DFT results

Compound & Case & Theory & Remark & Common logarithm of the net per-site reaction rate in s⁻¹ at 150 °C, competition from other reactions ignored & Common logarithm of the net per-site reaction rate in s⁻¹ at 250 °C, competition from other reactions ignored & Common logarithm of the net per-site reaction rate in s⁻¹ at 350 °C, competition from other reactions ignored \\
\hline
a-HfO$_2$ with an OH site density of 6.7 sites/nm² & reaction O-H* + HfCl4 → O-HfCl3* + HCl at a full inhibitor layer of butyl(dimethylamino)dimethylsilane (bound by SiMe2(nBu)(NMe2) + H* → SiC6H15* + C2H7N; 2.5 per nm²), less one molecule per cell,, 1.19 nm² cell, gas at 10 Pa & transition-state theory on rev-vdW-DF2//r2SCAN+rVV10 & not checked against measurements; one patch of a glass that a learned potential made; with estimated vibrations & 1.3 & 3.0 & 2.6 \\